Relaxed structures from a DFT study of CoCp2 adsorbed on hydroxylated monoclinic HfO2(-111), with 2.3 terminal OH and 2.3 bridging OH per nm²

They can include metastable forms and reference structures, such as a clean host or a free molecule. Learned potentials proposed many of the starting structures, and made any amorphous part.

A slab (C10CoH22Hf36O78, net moment 1 μB), relaxed in r2SCAN+rVV10 with the first 45 atoms held:
147
Lattice="11.8704 0 0 -4.9449 11.0328 0 0 0 32" pbc="T T F"
H 5.751 0.775 5.004
H 0.148 4.439 5
H 6.411 8.122 5.001
O 6.536 0.742 5.556
O 0.933 4.409 5.553
O 7.196 8.091 5.554
H 7.313 2.317 5.789
H 1.708 5.995 5.787
H -3.897 9.674 5.787
O 7.827 3.063 6.194
O 2.221 6.74 6.193
O -3.384 10.418 6.194
O 10.59 0.437 6.717
O 4.985 4.115 6.717
O -0.62 7.793 6.717
O 4.18 0.523 6.891
O -1.425 4.201 6.891
O 4.84 7.878 6.891
O 1.743 1.992 7.309
Hf 9.5 2.307 7.263
O 8.008 5.67 7.308
Hf 3.895 5.984 7.263
O 2.403 9.348 7.307
Hf -1.71 9.662 7.263
Hf 6.26 0.164 7.485
O 8.253 0.694 7.528
Hf 3.756 2.563 7.468
Hf 0.655 3.841 7.484
O 2.648 4.372 7.528
Hf -1.849 6.241 7.467
Hf 6.92 7.519 7.484
O -2.957 8.05 7.527
Hf 4.416 9.918 7.467
Hf 0.508 0.409 7.787
Hf 6.774 4.087 7.787
Hf 1.168 7.764 7.787
O 5.817 2.115 8.188
O 0.213 5.793 8.187
O 6.478 9.47 8.187
O -0.555 2.245 8.378
O 5.71 5.923 8.378
O 0.104 9.6 8.378
O 8.502 3.201 8.729
O 2.897 6.879 8.728
O -2.708 10.556 8.728
O 3.698 2.767 9.434
O -1.904 6.452 9.442
O 4.361 10.119 9.433
O 6.612 0.146 9.782
O 1.005 3.832 9.79
O 7.281 7.503 9.796
O 0.205 0.297 9.939
O 6.471 3.978 9.938
O 0.865 7.654 9.942
Hf 5.49 1.976 10.294
Hf -0.126 5.665 10.316
Hf 6.157 9.329 10.296
Hf -0.267 2.279 10.541
Hf 6.001 5.957 10.544
Hf 0.392 9.631 10.546
O 4.224 0.413 10.614
O -1.384 4.09 10.617
O 4.885 7.769 10.614
O 9.625 1.681 10.673
O 4.019 5.36 10.674
Hf 2.908 7.173 10.749
O -1.581 9.036 10.687
Hf 8.509 3.493 10.751
Hf -2.699 10.85 10.75
Hf 8.362 0.118 10.979
Hf 2.754 3.797 10.981
Hf -2.833 7.465 11.014
O 1.769 1.797 11.348
O 8.036 5.47 11.362
O 2.431 9.15 11.352
O 7.231 1.945 11.5
O 1.631 5.63 11.514
O -3.968 9.303 11.511
O 4.549 3.007 11.845
O 5.21 10.363 11.842
O -1.059 6.668 11.89
O -0.275 2.544 12.571
O 5.981 6.21 12.574
O 0.387 9.905 12.575
O 8.793 3.504 12.908
O 3.205 7.207 12.915
O -2.41 10.899 12.917
O 2.423 3.659 13.08
O -3.184 7.33 13.119
O 3.088 11.016 13.08
Hf 1.47 1.685 13.506
Hf 7.729 5.35 13.507
Hf 2.131 9.039 13.502
O 5.593 1.398 13.744
O 6.246 8.749 13.724
Hf 7.586 1.925 13.798
Hf 4.492 3.213 13.807
O -0.007 5.071 13.797
Hf 1.984 5.609 13.786
Hf -3.625 9.294 13.796
Hf 5.151 10.565 13.805
Hf -1.128 6.895 13.909
O 0.234 0.103 13.991
Hf -1.268 3.459 14.029
O 6.504 3.771 14.014
Hf 5.007 7.148 14.031
O 0.912 7.457 13.992
Hf -0.605 10.827 14.033
O 9.661 1.567 14.413
O 4.06 5.248 14.401
O -1.558 8.954 14.389
O 3.26 1.671 14.578
O 9.5 5.285 14.563
O 3.918 9.02 14.581
O 0.413 2.704 15.105
O 6.683 6.399 15.104
O 1.086 10.081 15.095
H 0.943 3.447 15.492
H 7.193 7.166 15.48
H 1.602 10.839 15.483
O 7.309 1.334 15.734
O 1.756 4.996 15.733
O 7.93 8.731 15.719
H 8.119 1.277 16.248
H 2.592 4.94 16.205
H -0.196 5.888 16.186
H -3.16 8.673 16.281
C -0.708 6.747 16.607
H 0.982 8.2 16.788
C -0.011 7.904 17.083
H 9.175 5.931 17.245
C -1.949 6.708 17.322
C -0.889 8.665 17.912
C -2.084 7.921 18.075
H -0.662 9.618 18.366
H 1.136 4.479 18.553
Co -0.478 6.803 18.746
H -2.94 8.201 18.67
C 0.719 5.157 19.281
H 2.24 6.789 19.391
H -1.29 4.287 19.702
C 1.284 6.394 19.701
C -0.569 5.075 19.863
C -0.751 6.206 20.74
C 0.399 7.008 20.655
H 0.565 7.948 21.157
H -1.633 6.41 21.328

A slab (C10CoH22Hf36O78, net moment 1 μB), relaxed in r2SCAN+rVV10 with the first 45 atoms held:
147
Lattice="11.8704 0 0 -4.9449 11.0328 0 0 0 32" pbc="T T F"
H 5.751 0.775 5.004
H 0.148 4.439 5
H 6.411 8.122 5.001
O 6.536 0.742 5.556
O 0.933 4.409 5.553
O 7.196 8.091 5.554
H 7.313 2.317 5.789
H 1.708 5.995 5.787
H -3.897 9.674 5.787
O 7.827 3.063 6.194
O 2.221 6.74 6.193
O -3.384 10.418 6.194
O 10.59 0.437 6.717
O 4.985 4.115 6.717
O -0.62 7.793 6.717
O 4.18 0.523 6.891
O -1.425 4.201 6.891
O 4.84 7.878 6.891
O 1.743 1.992 7.309
Hf 9.5 2.307 7.263
O 8.008 5.67 7.308
Hf 3.895 5.984 7.263
O 2.403 9.348 7.307
Hf -1.71 9.662 7.263
Hf 6.26 0.164 7.485
O 8.253 0.694 7.528
Hf 3.756 2.563 7.468
Hf 0.655 3.841 7.484
O 2.648 4.372 7.528
Hf -1.849 6.241 7.467
Hf 6.92 7.519 7.484
O -2.957 8.05 7.527
Hf 4.416 9.918 7.467
Hf 0.508 0.409 7.787
Hf 6.774 4.087 7.787
Hf 1.168 7.764 7.787
O 5.817 2.115 8.188
O 0.213 5.793 8.187
O 6.478 9.47 8.187
O -0.555 2.245 8.378
O 5.71 5.923 8.378
O 0.104 9.6 8.378
O 8.502 3.201 8.729
O 2.897 6.879 8.728
O -2.708 10.556 8.728
O 3.7 2.775 9.443
O -1.905 6.442 9.433
O 4.358 10.122 9.433
O 6.61 0.154 9.79
O 1.015 3.825 9.796
O 7.273 7.502 9.782
O 0.206 0.3 9.938
O 6.47 3.976 9.942
O 0.866 7.652 9.939
Hf 5.479 1.988 10.316
Hf -0.109 5.651 10.297
Hf 6.15 9.331 10.293
Hf -0.265 2.279 10.544
Hf 5.997 5.954 10.546
Hf 0.393 9.634 10.541
O 4.221 0.413 10.617
O -1.38 4.091 10.614
O 4.884 7.769 10.613
O 9.624 1.682 10.674
Hf 8.512 3.495 10.75
O 4.024 5.359 10.687
O -1.585 9.036 10.674
Hf 2.907 7.173 10.75
Hf -2.701 10.848 10.75
Hf 8.359 0.119 10.981
Hf 2.772 3.788 11.014
Hf -2.849 7.473 10.979
O 2.429 9.152 11.348
O 1.77 1.792 11.362
O 8.036 5.473 11.353
O 7.236 1.952 11.514
O 1.637 5.626 11.511
O -3.979 9.301 11.5
O -1.056 6.686 11.842
O 5.21 10.362 11.845
O 4.546 2.991 11.891
O -0.285 2.532 12.574
O 5.992 6.227 12.575
O 0.385 9.9 12.571
O 8.81 3.529 12.916
O 3.195 7.221 12.917
O -2.417 10.859 12.908
O 2.421 3.652 13.118
O -3.177 7.338 13.08
O 3.083 11.014 13.08
Hf 1.464 1.673 13.507
Hf 7.735 5.362 13.502
Hf 2.13 9.041 13.506
O -0.02 5.072 13.722
O 6.254 8.753 13.744
O 5.598 1.393 13.798
Hf 7.589 1.931 13.787
Hf 1.98 5.617 13.795
Hf -1.115 6.888 13.805
Hf -3.624 9.281 13.798
Hf 5.152 10.568 13.807
Hf 4.477 3.218 13.909
O 0.238 0.094 14.014
Hf -1.259 3.471 14.031
O 6.517 3.779 13.992
Hf 5 7.15 14.034
O 0.894 7.458 13.99
Hf -0.608 10.815 14.029
O 9.665 1.571 14.401
O 4.046 5.277 14.389
O -1.55 8.923 14.414
O 3.235 1.608 14.563
O -2.348 5.343 14.581
O 3.92 9.026 14.578
O 0.417 2.722 15.104
O 6.691 6.403 15.095
O 1.072 10.059 15.105
H 0.927 3.49 15.479
H 7.207 7.161 15.484
H 1.602 10.802 15.492
O 7.361 1.317 15.734
O 1.662 5.056 15.718
O 7.969 8.689 15.734
H 8.198 1.26 16.205
H 5.4 2.205 16.189
H -3.092 8.633 16.249
H 2.444 4.997 16.278
C 4.898 3.071 16.609
H 6.609 4.497 16.807
C 5.608 4.216 17.092
H 2.894 2.284 17.227
C 3.65 3.05 17.311
C 4.735 4.99 17.915
C 3.527 4.263 18.066
H 4.972 5.939 18.372
H 6.702 0.784 18.57
H 2.671 4.555 18.655
Co 5.107 3.12 18.751
C 6.276 1.459 19.296
H 7.812 3.074 19.453
H 4.252 0.606 19.668
C 6.846 2.687 19.739
C 4.976 1.385 19.851
C 4.787 2.511 20.732
C 5.948 3.301 20.679
H 6.112 4.234 21.193
H 3.896 2.718 21.303
